rhombohedral C₆H₁₈Cr₂N₁₂ (R3̄, #148) (uniaxial [11̄00] strain of +1.6%) was studied in HSE06, where its theoretical band gap equals 4.7 eV.

Within N12, monoclinic C₈H₁₈N₄O₆ (P2₁/c, #14) is found to have a theoretical band gap of 3.7 eV.